Computed values

1. RaB6 (Pm-3m, no. 221): DFT (r2SCAN) bulk modulus 146 GPa